We ran DFT-r2SCAN on ScCu3 (Pm-3n) and found that its mean Bader charge (Sc) is 1.52 e and its mean Bader charge (Cu) is -0.51 e.
We ran DFT-r2SCAN on LaY2Pd2AgIn3 (Amm2) and found that its shear modulus is 32.9 GPa, its Young's modulus is 87.3 GPa, its Poisson ratio is 0.33, its density is 7.86 g/cm³, its hydrostatic bulk modulus is 83.0 GPa and its universal anisotropy index is 0.95.
When Ca3Rh4Sn4 (I-43m) is calculated with DFT-r2SCAN, the field gradient Vzz (Sn) is -20.2 ×10²¹ V/m² and the field gradient's asymmetry (Sn) is 0.00.
When Mo2CrB2 (Immm) is calculated with DFT-r2SCAN, the wavelength (dip in reflectance) is 390 nm and the reflectance (dip in reflectance) is 46 %.